PET-OMAD-S (machine-learned potential) gives Zn₂Ru₂LaC (space group P4/mmm) a shear modulus (Hill average) of 75.85 GPa, a Young's modulus (Hill average) of 195.3 GPa, an elastic constant C11 of 324.5 GPa, an elastic constant C12 of 96.62 GPa, an elastic constant C13 of 83.11 GPa and an elastic constant C33 of 225.6 GPa.